Calculated properties

Formula & Symmetry & Case & Theory & Result \\
\hline
AlCuY & P-62m & - & AM05 & density of states within about 0.4 eV of the Fermi energy 0.553 states/eV per atom \\
Zr6MnInBi & P-6 & - & r²SCAN-L & density of states within about 0.4 eV of the Fermi energy 1.089 states/eV per atom \\
BaMg2Ag4Zn & R-3m & Au substituting for Ag (13-fold site), 1 in 16 & DFT-r2SCAN & density of states within about 0.4 eV of the Fermi energy 0.407 states/eV per atom \\
Cu$_{2}$RuHf$_{3}$ & P4/mmm & $\mathrm{V_{Hf}}^{0}$ (next to 8 Cu), periodic cell with 24 atoms & DFT-PBEsol & density of states within about 0.4 eV of the Fermi energy 0.773 states/eV per atom \\
Y4Hf2As3P3 & Cm & - & DFT-r2SCAN & density of states within about 0.4 eV of the Fermi energy 0.254 states/eV per atom; ΔE$_{mix}$ vs. P-3m1 Y$_{2}$HfP$_{3}$ and P-3m1 Y$_{2}$HfAs$_{3}$ 7.847 meV/atom \\
Ag$_{3}$Pd$_{2}$Mg$_{3}$ & P-62m & - & HSE03 & density of states within about 0.4 eV of the Fermi energy 0.294 states/eV per atom \\
VMo$_{2}$O$_{6}$ & P4$_{2}$/mnm & $\mathrm{v_{O}}^{0}$ (site 1 of 2), periodic cell with 36 atoms & DFT-r2SCAN & density of states within about 0.4 eV of the Fermi energy 0.396 states/eV per atom; spin polarization near the Fermi level 45.91 %; total spin magnetic moment of the cell 8.83 μ_B; highest spin moment of any atom 1.377 μ_B \\
SnNiRhHf & F-43m & - & HISS & density of states within about 0.4 eV of the Fermi energy 0.433 states/eV per atom \\